Simulation summary

Within r2SCAN meta-GGA, Sr₂MgAl₂ [Immm] is found to have a width of the energy range where the principal components of Re ε differ in sign of 0.19 eV and an average interband ε₂ between 800 and 2500 nm of 31.

Within r2SCAN meta-GGA, ZrNiIrZn [I-4m2] is found to have a width of the energy range where the principal components of Re ε differ in sign of 0.00 eV and an average interband ε₂ between 800 and 2500 nm of 29.

Within r2SCAN meta-GGA, Au4Zn8Ga [Pmm2] is found to have a width of the energy range where the principal components of Re ε differ in sign of 0.00 eV and an average interband ε₂ between 800 and 2500 nm of 57.

Within r2SCAN meta-GGA, LaZn₃Ge₂ [C2/m] is found to have a width of the energy range where the principal components of Re ε differ in sign of 0.00 eV and an average interband ε₂ between 800 and 2500 nm of 43.

PtTe [Cmcm] was studied in r2SCAN meta-GGA, where its width of the energy range where the principal components of Re ε differ in sign equals 0.00 eV and its average interband ε₂ between 800 and 2500 nm equals 28.

Within r2SCAN meta-GGA, NbW₅ [Cmmm] is found to have a width of the energy range where the principal components of Re ε differ in sign of 0.00 eV and an average interband ε₂ between 800 and 2500 nm of 29.

Mg₅RhPt₆ [Immm] was studied in r2SCAN meta-GGA, where its width of the energy range where the principal components of Re ε differ in sign equals 0.00 eV and its average interband ε₂ between 800 and 2500 nm equals 56.

Within r2SCAN meta-GGA, Ag₆ZnGa₅ [C2/m] is found to have a width of the energy range where the principal components of Re ε differ in sign of 0.00 eV and an average interband ε₂ between 800 and 2500 nm of 46.